Relaxed structures from a DFT study of a free-standing (100) film of 6 cation layers cut from polar orthorhombic (Pca21) HfO2; polar axis c, 1×2 cell, bare, doped with 2 Sc for Hf and 1 O vacancy per 51 Å² cell

They can include metastable forms, forms that only their symmetry keeps from distorting, and reference structures, such as a clean host or a free molecule. Many lattices were held, and may come from another functional. Learned potentials proposed many of the starting structures, and made any amorphous part.

A film (22 Hf, 47 O and 2 Sc atoms), relaxed in r2SCAN+rVV10:
71
Lattice="5.0147 0 0 0 10.0762 0 0 0 29.2" pbc="T T F"
O 2.491 2.399 6.989
O 2.497 7.444 6.986
O 0.041 0.055 7.183
O 0.044 5.095 7.174
Hf 1.307 3.681 7.92
Hf 1.31 8.719 7.923
Hf 3.73 1.23 8.103
Hf 3.734 6.269 8.097
O 4.806 2.783 8.792
O 4.812 7.819 8.798
O 2.42 4.945 9.027
O 2.417 9.983 9.039
O 2.398 2.439 9.576
O 2.403 7.478 9.57
O 4.774 0.346 9.904
O 4.778 5.379 9.892
Hf 3.719 3.701 10.502
Hf 3.719 8.739 10.506
Hf 1.332 1.199 10.817
Hf 1.331 6.238 10.807
O 0.328 2.926 11.407
O 0.33 7.966 11.411
O 2.686 4.963 11.784
O 2.689 10.001 11.802
O 2.703 2.449 12.145
O 2.707 7.491 12.133
O 0.337 0.432 12.575
O 0.337 5.466 12.556
Hf 1.353 3.702 13.13
Hf 1.361 8.742 13.134
Hf 3.705 6.229 13.444
Hf 3.699 1.189 13.461
O 4.707 2.958 14.018
O 4.719 7.997 14.025
O 2.358 4.965 14.447
O 2.352 10.002 14.482
O 2.358 7.488 14.732
O 2.341 2.444 14.756
O 4.711 0.449 15.206
O 4.717 5.475 15.173
Hf 3.71 3.702 15.747
Hf 3.721 8.747 15.759
Hf 1.346 1.178 16.108
Hf 1.343 6.238 16.062
O 0.346 2.942 16.655
O 0.357 7.996 16.653
O 2.705 4.982 17.043
O 2.717 10.019 17.115
O 2.739 2.455 17.399
O 2.737 7.511 17.361
O 0.32 0.415 17.848
O 0.322 5.412 17.764
Hf 1.376 3.707 18.353
Hf 1.434 8.798 18.417
Hf 3.717 6.226 18.641
Hf 3.662 1.158 18.791
O 4.941 7.807 19.326
O 4.906 2.783 19.43
O 2.343 5.034 19.573
O 2.342 10.022 19.754
O 2.508 7.493 20.037
O 2.44 2.562 20.065
O 4.723 5.376 20.384
O 4.673 0.345 20.496
Sc 3.975 8.652 20.891
Sc 0.841 1.755 20.991
Hf 3.543 3.952 21.125
Hf 1.262 6.347 21.142
O 0.228 7.735 22.063
O 4.78 2.846 22.158
O 2.346 5.096 22.214

A film (22 Hf, 47 O and 2 Sc atoms), relaxed in r2SCAN+rVV10:
71
Lattice="5.0147 0 0 0 10.0762 0 0 0 29.3" pbc="T T F"
O 2.476 2.456 7.006
O 2.477 7.497 7.014
O 0.024 0.11 7.199
O 0.027 5.152 7.198
Hf 1.292 3.738 7.94
Hf 1.289 8.777 7.946
Hf 3.715 1.287 8.119
Hf 3.718 6.326 8.122
O 4.791 2.84 8.814
O 4.792 7.879 8.824
O 2.407 5 9.045
O 2.402 10.04 9.053
O 2.381 2.497 9.592
O 2.381 7.536 9.603
O 4.759 0.4 9.919
O 4.763 5.438 9.917
Hf 3.696 3.764 10.522
Hf 3.694 8.804 10.528
Hf 1.309 1.266 10.835
Hf 1.307 6.304 10.841
O 0.306 2.991 11.431
O 0.296 8.024 11.445
O 2.662 5.027 11.805
O 2.661 10.065 11.815
O 2.683 2.516 12.16
O 2.674 7.554 12.177
O 0.31 0.493 12.587
O 0.31 5.531 12.592
Hf 1.337 3.77 13.153
Hf 1.325 8.81 13.161
Hf 3.68 1.259 13.477
Hf 3.691 6.306 13.484
O 4.695 3.021 14.043
O 4.688 8.069 14.065
O 2.326 0.001 14.486
O 2.343 5.041 14.469
O 2.324 2.52 14.765
O 2.318 7.562 14.791
O 4.687 0.509 15.218
O 4.702 5.546 15.229
Hf 3.688 3.781 15.77
Hf 3.666 8.825 15.798
Hf 1.324 1.256 16.105
Hf 1.339 6.292 16.118
O 0.334 3.043 16.684
O 0.277 8.031 16.721
O 2.659 0.004 17.1
O 2.677 5.037 17.067
O 2.711 2.53 17.399
O 2.668 7.558 17.437
O 0.282 0.484 17.819
O 0.336 5.557 17.903
Hf 1.388 3.804 18.385
Hf 1.276 8.798 18.432
Hf 3.704 1.294 18.731
Hf 3.768 6.428 18.796
O 4.873 2.937 19.381
O 4.696 8.114 19.441
O 2.232 0.109 19.614
O 2.481 5.046 19.634
O 2.448 2.58 20.137
O 2.278 7.598 20.148
O 4.588 0.497 20.488
O 4.759 5.58 20.607
Sc 3.287 9.161 20.984
Hf 3.799 3.864 21.126
Hf 1.144 1.422 21.216
Sc 1.559 6.011 21.16
O 2.122 0.063 22.229
O 0.071 2.789 22.158
O 2.564 4.845 22.294

A film (22 Hf, 47 O and 2 Sc atoms), relaxed in r2SCAN+rVV10:
71
Lattice="5.0147 0 0 0 10.0762 0 0 0 29.3" pbc="T T F"
O 2.486 2.441 6.983
O 2.494 7.494 6.999
O 0.034 0.094 7.175
O 0.041 5.142 7.165
Hf 1.303 3.728 7.912
Hf 1.302 8.77 7.929
Hf 3.728 1.276 8.095
Hf 3.737 6.314 8.097
O 4.807 2.824 8.789
O 4.816 7.859 8.816
O 2.427 4.988 9.006
O 2.417 10.031 9.033
O 2.396 2.488 9.572
O 2.403 7.526 9.593
O 4.779 0.381 9.89
O 4.786 5.415 9.88
Hf 3.708 3.756 10.497
Hf 3.711 8.798 10.513
Hf 1.322 1.255 10.81
Hf 1.309 6.299 10.816
O 0.308 2.965 11.41
O 0.296 8.004 11.445
O 2.663 5.022 11.759
O 2.673 10.057 11.79
O 2.69 2.508 12.145
O 2.676 7.55 12.181
O 0.302 5.5 12.549
O 0.317 0.467 12.556
Hf 1.343 3.762 13.127
Hf 1.34 8.809 13.157
Hf 3.699 1.251 13.452
Hf 3.705 6.294 13.458
O 4.727 2.983 14.04
O 4.732 8.028 14.081
O 2.36 5.038 14.406
O 2.361 10.066 14.459
O 2.345 2.516 14.758
O 2.357 7.555 14.826
O 4.727 0.465 15.174
O 4.726 5.504 15.181
Hf 3.695 3.776 15.77
Hf 3.708 8.814 15.79
Hf 1.32 1.281 16.078
Hf 1.324 6.264 16.098
O 0.294 2.976 16.709
O 0.295 7.992 16.754
O 2.577 4.967 16.974
O 2.668 0.02 17.057
O 2.68 2.518 17.422
O 2.768 7.566 17.547
O 0.235 0.422 17.764
O 0.25 5.456 17.803
Hf 1.358 8.873 18.342
Hf 1.373 3.832 18.401
Hf 3.689 1.277 18.725
Hf 3.956 6.498 18.936
O 4.925 2.787 19.425
O 2.51 5.146 19.556
O 0.396 7.725 19.617
O 2.241 0.095 19.651
O 2.426 2.624 20.107
O 4.612 0.357 20.43
O 4.898 5.335 20.486
O 2.935 7.566 20.534
Sc 1.569 6.19 21.042
Hf 0.999 1.554 21.148
Hf 3.697 3.904 21.137
Sc 3.198 9.37 21.259
O 4.872 2.734 22.199
O 2.48 4.963 22.224
O 1.959 0.312 22.317

A film (22 Hf, 47 O and 2 Sc atoms), relaxed in r2SCAN+rVV10:
71
Lattice="5.0147 0 0 0 10.0762 0 0 0 29.1" pbc="T T F"
O 2.515 2.456 6.981
O 2.507 7.478 6.982
O 0.062 0.104 7.164
O 0.058 5.139 7.185
Hf 1.328 3.727 7.923
Hf 1.323 8.765 7.911
Hf 3.753 1.277 8.089
Hf 3.747 6.315 8.101
O 4.829 2.827 8.799
O 4.819 7.872 8.784
O 2.433 4.993 9.041
O 2.439 10.029 9.011
O 2.416 2.489 9.563
O 2.409 7.527 9.569
O 4.794 0.387 9.881
O 4.791 5.434 9.907
Hf 3.727 3.754 10.503
Hf 3.731 8.789 10.494
Hf 1.338 1.256 10.8
Hf 1.352 6.287 10.818
O 0.337 2.984 11.415
O 0.343 8.013 11.4
O 2.705 5.013 11.81
O 2.689 10.053 11.767
O 2.712 2.507 12.123
O 2.728 7.537 12.136
O 0.336 0.479 12.541
O 0.357 5.534 12.584
Hf 1.367 3.76 13.134
Hf 1.364 8.79 13.112
Hf 3.717 1.255 13.433
Hf 3.727 6.289 13.478
O 4.722 3.017 14.028
O 4.718 8.059 14.025
O 2.353 0 14.422
O 2.37 5.026 14.503
O 2.339 2.519 14.708
O 2.328 7.556 14.724
O 4.714 0.492 15.166
O 4.737 5.546 15.236
Hf 3.683 8.815 15.725
Hf 3.693 3.768 15.767
Hf 1.347 1.265 16.041
Hf 1.418 6.254 16.125
O 0.316 2.995 16.672
O 0.205 7.936 16.754
O 2.661 0.01 17.018
O 2.838 5.037 17.179
O 2.715 2.507 17.306
O 2.653 7.627 17.289
O 0.276 0.455 17.761
O 0.577 5.578 17.904
Sc 1.307 3.741 18.276
Hf 1.36 8.847 18.347
Sc 3.927 6.509 18.413
Hf 3.712 1.327 18.637
O 4.84 2.888 19.42
O 4.883 7.999 19.466
O 2.324 0.134 19.556
O 2.396 2.697 20.032
O 2.351 7.648 20.014
O 4.479 5.487 20.202
O 4.682 0.415 20.419
Hf 3.729 3.862 21.013
Hf 0.871 6.651 20.988
Hf 1.149 1.471 21.135
Hf 3.509 9.024 21.081
O 2.106 5.121 21.474
O 2.272 0.162 22.119
O 4.956 2.763 22.105
O 4.756 7.823 22.108

A film (22 Hf, 47 O and 2 Sc atoms), relaxed in r2SCAN+rVV10:
71
Lattice="5.0147 0 0 0 10.0762 0 0 0 29.2" pbc="T T F"
O 2.408 2.442 7.019
O 2.436 7.518 7.051
O 4.972 0.094 7.228
O 4.991 5.158 7.203
Hf 1.232 3.736 7.951
Hf 1.234 8.781 7.985
Hf 3.65 1.284 8.139
Hf 3.676 6.326 8.142
O 4.727 2.835 8.818
O 4.76 7.863 8.886
O 2.364 5 9.035
O 2.337 10.046 9.099
O 2.312 2.502 9.602
O 2.341 7.54 9.645
O 4.701 0.392 9.937
O 4.726 5.416 9.917
Hf 3.628 3.767 10.531
Hf 3.649 8.803 10.572
Hf 1.253 1.258 10.851
Hf 1.24 6.309 10.858
O 0.226 2.966 11.446
O 0.227 8.007 11.521
O 2.585 5.03 11.79
O 2.611 10.066 11.86
O 2.611 2.524 12.162
O 2.624 7.562 12.23
O 0.251 0.461 12.586
O 0.232 5.516 12.578
Hf 1.26 3.771 13.151
Hf 1.28 8.803 13.222
Hf 3.612 1.239 13.463
Hf 3.662 6.325 13.531
O 4.637 2.974 14.059
O 4.716 8.014 14.218
O 2.307 5.039 14.445
O 2.272 10.066 14.565
O 2.221 2.517 14.756
O 2.323 7.581 14.852
O 4.636 0.488 15.123
O 4.712 5.408 15.169
Hf 3.619 3.727 15.753
Hf 3.679 8.906 15.939
Hf 1.271 1.203 16.121
Hf 1.304 6.249 16.069
O 0.008 2.691 16.869
O 4.998 7.651 16.915
O 2.691 5.074 17.013
O 2.534 0.036 17.281
O 2.513 2.58 17.33
O 2.51 7.572 17.409
O 0.038 0.055 17.473
O 0.302 5.24 17.749
Sc 3.928 1.487 18.295
Hf 3.808 6.406 18.435
Sc 1.163 8.753 18.378
Hf 1.443 3.836 18.576
O 0.25 2.432 19.482
O 2.873 4.962 19.536
O 0.193 7.394 19.566
O 2.725 2.402 20.06
O 2.762 7.556 20.114
O 0.335 9.915 20.096
O 0.438 4.807 20.4
Hf 1.341 1.296 21.024
Hf 3.979 3.693 21.103
Hf 1.588 6.227 21.145
Hf 4.203 8.594 21.08
O 2.811 10.029 21.544
O 0.138 2.399 22.125
O 2.851 5 22.113
O 0.378 7.452 22.181

A film (22 Hf, 47 O and 2 Sc atoms), relaxed in r2SCAN+rVV10:
71
Lattice="5.0147 0 0 0 10.0762 0 0 0 29.3" pbc="T T F"
O 4.889 0.845 7.001
O 4.883 5.871 7.014
O 2.353 3.184 7.219
O 2.345 8.208 7.219
Hf 1.122 4.638 7.924
Hf 1.121 9.679 7.909
Hf 3.662 1.989 8.139
Hf 3.657 7.022 8.145
O 4.91 3.408 8.793
O 4.899 8.453 8.77
O 2.566 0.457 9.056
O 2.561 5.493 9.081
O 0.071 0.792 9.615
O 0.068 5.828 9.628
O 2.73 2.846 9.951
O 2.735 7.877 9.958
Hf 3.967 4.368 10.535
Hf 3.967 9.409 10.519
Hf 1.466 1.612 10.884
Hf 1.473 6.64 10.893
O 0.215 8.149 11.43
O 0.198 3.103 11.464
O 2.522 0.067 11.817
O 2.527 5.096 11.853
O 0.003 0.468 12.231
O 0.004 5.503 12.238
O 2.355 2.478 12.632
O 2.347 7.5 12.651
Hf 1.08 3.986 13.202
Hf 1.08 9.024 13.173
Hf 3.592 1.207 13.561
Hf 3.593 6.223 13.58
O 4.878 7.724 14.127
O 4.903 2.674 14.174
O 2.519 9.759 14.491
O 2.526 4.704 14.561
O 0.012 0.051 14.866
O 0.033 5.109 14.855
O 2.658 2.117 15.253
O 2.681 7.136 15.305
Hf 3.989 8.593 15.847
Hf 3.973 3.585 15.877
Hf 1.451 0.814 16.173
Hf 1.472 5.831 16.253
O 4.957 2.102 16.947
O 5.003 7.177 16.925
O 2.593 9.43 17.092
O 2.674 4.461 17.258
O 0.151 4.616 17.376
O 0.112 9.672 17.528
O 2.316 1.805 17.79
O 2.263 6.824 18.009
Sc 4.024 5.968 18.383
Hf 3.863 0.827 18.549
Sc 1.155 3.24 18.466
Hf 1.323 8.441 18.716
O 4.793 2.26 19.612
O 4.819 7.367 19.624
O 2.507 9.86 19.637
O 4.887 4.834 20.089
O 2.274 2.558 20.29
O 4.998 9.86 20.295
O 2.183 7.554 20.544
Hf 3.772 3.516 21.142
Hf 1.171 1.151 21.2
Hf 0.872 6.265 21.208
Hf 3.591 8.748 21.277
O 2.394 4.946 21.666
O 2.459 0.024 22.226
O 4.947 2.348 22.231
O 4.731 7.428 22.299

A film (22 Hf, 47 O and 2 Sc atoms), relaxed in r2SCAN+rVV10:
71
Lattice="5.0147 0 0 0 10.0762 0 0 0 29.2" pbc="T T F"
O 4.917 5.38 7.027
O 2.356 7.78 7.019
O 4.982 0.413 7.125
O 2.538 2.862 7.394
Hf 1.174 4.215 8.018
Hf 3.637 6.606 8.01
Hf 1.182 9.136 7.952
Hf 3.784 1.56 8.278
O 4.814 7.997 8.741
O 2.44 0.206 9.042
O 0.159 2.86 9.019
O 2.59 5.173 9.117
O 0.1 5.415 9.626
O 2.477 7.689 9.62
O 4.942 0.291 9.719
O 2.968 2.445 10.258
Hf 3.792 8.909 10.576
Hf 4.124 4.026 10.72
Hf 1.325 1.286 10.754
Hf 1.507 6.327 10.807
O 0.327 7.941 11.363
O 0.605 2.96 11.584
O 2.656 0.098 11.792
O 2.686 4.958 11.869
O 2.701 7.571 12.169
O 0.15 5.434 12.265
O 0.231 0.354 12.372
Hf 1.299 8.827 13.104
Sc 1.086 3.916 13.389
Sc 3.717 1.126 13.507
Hf 3.673 6.24 13.453
O 4.434 2.972 13.868
O 4.752 7.94 14.011
O 2.378 5.03 14.507
O 2.301 9.975 14.476
O 2.182 2.44 14.629
O 2.381 7.476 14.76
O 4.847 5.312 14.99
O 4.71 0.382 15.107
Hf 3.605 3.646 15.66
Hf 3.677 8.748 15.739
Hf 1.33 1.155 16.012
Hf 1.35 6.211 16.057
O 0.266 2.917 16.554
O 0.288 7.939 16.623
O 2.698 4.955 17.032
O 2.676 9.991 17.049
O 2.632 2.415 17.334
O 2.642 7.464 17.416
O 0.278 0.371 17.738
O 0.283 5.415 17.728
Hf 1.273 3.691 18.316
Hf 1.279 8.735 18.368
Hf 3.67 1.15 18.651
Hf 3.675 6.178 18.673
O 4.728 2.836 19.24
O 4.753 7.845 19.29
O 2.336 4.917 19.584
O 2.367 9.958 19.601
O 2.378 2.38 20.112
O 2.397 7.418 20.163
O 4.781 0.218 20.35
O 4.756 5.264 20.367
Hf 3.684 3.706 21.051
Hf 3.704 8.746 21.075
Hf 1.277 1.118 21.235
Hf 1.265 6.154 21.244
O 0 2.531 21.963
O 0.012 7.572 22
O 2.448 4.867 22.173
O 2.468 9.929 22.181

A film (22 Hf, 47 O and 2 Sc atoms), relaxed in r2SCAN+rVV10:
71
Lattice="5.0147 0 0 0 10.0762 0 0 0 29.2" pbc="T T F"
O 2.487 2.368 7.017
O 2.47 7.375 7.031
O 0.032 0.003 7.193
O 0.02 5.042 7.243
Hf 1.298 3.63 7.97
Hf 1.287 8.666 7.954
Hf 3.727 1.181 8.119
Hf 3.705 6.217 8.156
O 4.782 7.773 8.839
O 4.8 2.73 8.851
O 2.422 9.929 9.029
O 2.394 4.894 9.1
O 2.387 2.393 9.594
O 2.361 7.434 9.62
O 4.777 0.28 9.897
O 4.747 5.348 9.966
Hf 3.703 8.695 10.526
Hf 3.685 3.66 10.553
Hf 1.294 1.174 10.83
Hf 1.295 6.204 10.884
O 0.296 2.885 11.461
O 0.306 7.922 11.483
O 2.657 9.98 11.776
O 2.661 4.933 11.886
O 2.681 2.432 12.142
O 2.738 7.478 12.164
O 0.286 0.356 12.556
O 0.294 5.432 12.636
Hf 1.389 8.734 13.141
Hf 1.34 3.67 13.191
Hf 3.691 1.187 13.461
Hf 3.63 6.161 13.529
O 4.691 2.931 14.051
O 4.975 7.727 14.27
O 2.359 10.025 14.435
O 2.164 4.998 14.611
O 2.298 2.436 14.716
O 2.452 7.556 14.672
O 4.757 0.432 15.155
O 4.473 5.44 15.299
Sc 3.735 3.602 15.703
Sc 3.701 8.835 15.724
Hf 1.082 6.514 15.783
Hf 1.332 1.222 16.081
O 0.277 2.869 16.774
O 0.089 7.909 16.954
O 2.696 10.035 17.063
O 2.585 7.339 17.308
O 2.675 2.566 17.398
O 0.583 5.451 17.569
O 0.317 0.35 17.812
Hf 1.309 3.761 18.41
Hf 1.489 8.801 18.365
Hf 4.078 6.513 18.47
Hf 3.757 1.269 18.623
O 2.961 4.903 18.906
O 4.931 2.749 19.428
O 2.424 0.074 19.605
O 0.099 7.879 19.567
O 2.602 7.621 20.043
O 2.436 2.656 20.131
O 0.163 5.309 20.132
O 4.783 0.377 20.446
Hf 3.794 3.999 20.883
Hf 1.177 6.659 21.142
Hf 1.199 1.481 21.214
Hf 3.638 9.043 21.185
O 2.549 5.316 21.76
O 4.998 2.853 22.027
O 2.352 0.134 22.183
O 4.923 7.815 22.155

A film (22 Hf, 47 O and 2 Sc atoms), relaxed in r2SCAN+rVV10:
71
Lattice="5.0147 0 0 0 10.0762 0 0 0 29.2" pbc="T T F"
O 4.888 5.402 7.015
O 2.313 7.779 7.005
O 4.953 0.416 7.16
O 2.496 2.874 7.396
Hf 1.144 4.236 8.014
Hf 3.606 6.616 8
Hf 1.162 9.126 7.968
Hf 3.744 1.571 8.291
O 4.744 8.035 8.742
O 0.099 2.901 9.002
O 2.388 0.225 9.066
O 2.567 5.19 9.12
O 0.068 5.461 9.61
O 2.396 7.723 9.588
O 4.878 0.335 9.77
O 2.908 2.488 10.244
Hf 3.733 8.907 10.574
Hf 4.063 4.071 10.684
Hf 1.288 1.315 10.771
Hf 1.458 6.376 10.819
O 0.278 7.976 11.358
O 0.541 3 11.559
O 2.686 0.186 11.823
O 2.624 4.962 11.873
O 2.688 7.582 12.138
O 0.095 5.455 12.256
O 0.25 0.442 12.43
Sc 1.252 8.809 13.101
Sc 1.059 3.973 13.348
Hf 3.634 6.287 13.446
Hf 3.696 1.08 13.522
O 4.446 2.919 13.866
O 4.709 7.943 14.041
O 2.382 4.993 14.502
O 2.308 9.946 14.505
O 2.208 2.394 14.606
O 2.368 7.426 14.802
O 4.85 5.27 14.965
O 4.689 0.381 15.132
Hf 3.609 3.642 15.662
Hf 3.662 8.683 15.749
Hf 1.349 1.121 16.031
Hf 1.333 6.173 16.058
O 0.281 2.895 16.536
O 0.279 7.9 16.65
O 2.689 4.925 17.034
O 2.684 9.958 17.072
O 2.639 2.382 17.328
O 2.634 7.43 17.441
O 0.288 0.348 17.744
O 0.267 5.369 17.733
Hf 1.269 3.655 18.315
Hf 1.272 8.701 18.383
Hf 3.667 1.107 18.659
Hf 3.671 6.144 18.687
O 4.723 2.8 19.235
O 4.757 7.802 19.312
O 2.331 4.877 19.588
O 2.369 9.914 19.619
O 2.376 2.337 20.111
O 2.403 7.373 20.19
O 4.785 0.174 20.353
O 4.752 5.225 20.378
Hf 3.681 3.664 21.053
Hf 3.707 8.705 21.093
Hf 1.28 1.075 21.241
Hf 1.262 6.112 21.259
O 5.013 2.489 21.961
O 0.013 7.531 22.02
O 2.444 4.818 22.18
O 2.472 9.894 22.195

A film (22 Hf, 47 O and 2 Sc atoms), relaxed in r2SCAN+rVV10:
71
Lattice="5.0147 0 0 0 10.0762 0 0 0 29.4" pbc="T T F"
O 4.846 1.057 7.006
O 4.839 6.055 7.059
O 2.299 8.357 7.238
O 2.365 3.415 7.364
Hf 1.075 9.848 7.879
Hf 1.105 4.878 8.004
Hf 3.674 2.184 8.214
Hf 3.629 7.21 8.198
O 4.849 8.662 8.774
O 4.976 3.569 8.882
O 2.463 0.687 9.044
O 2.578 5.668 9.187
O 4.997 0.945 9.574
O 0.091 6.032 9.655
O 2.709 8.107 9.982
O 2.923 2.927 10.217
Hf 3.931 9.602 10.596
Hf 4.065 4.565 10.655
Hf 1.36 1.76 10.764
Hf 1.504 6.815 10.955
O 0.267 8.4 11.399
O 0.504 3.391 11.493
O 2.549 0.52 11.886
O 2.591 5.289 11.925
O 0.048 0.704 12.18
O 0.024 5.797 12.255
O 2.399 7.789 12.63
Hf 1.116 9.293 13.189
Sc 1.014 4.358 13.306
Hf 3.59 6.475 13.615
Sc 3.726 1.344 13.656
O 4.688 3.056 13.956
O 4.85 8.037 14.064
O 2.471 5.001 14.574
O 2.524 9.946 14.564
O 0.045 0.342 14.858
O 4.987 5.397 14.931
O 2.561 2.37 15.099
O 2.739 7.352 15.346
Hf 3.907 3.802 15.763
Hf 3.974 8.882 15.841
Hf 1.491 1.047 16.191
Hf 1.463 6.067 16.25
O 0.197 2.578 16.677
O 0.234 7.631 16.741
O 2.553 4.55 17.174
O 2.558 9.607 17.183
O 0.032 10.029 17.55
O 0.032 4.979 17.59
O 2.365 1.943 17.894
O 2.319 6.943 17.999
Hf 1.079 3.426 18.478
Hf 1.074 8.469 18.512
Hf 3.592 0.661 18.86
Hf 3.596 5.687 18.888
O 4.818 2.204 19.408
O 4.81 7.242 19.435
O 2.447 4.237 19.781
O 2.476 9.279 19.779
O 4.973 4.586 20.349
O 4.996 9.623 20.313
O 2.643 1.625 20.582
O 2.668 6.645 20.646
Hf 3.889 3.044 21.244
Hf 3.903 8.086 21.255
Hf 1.428 0.392 21.469
Hf 1.42 5.421 21.49
O 0.19 1.852 22.155
O 0.206 6.905 22.176
O 2.665 4.173 22.394
O 2.684 9.247 22.387
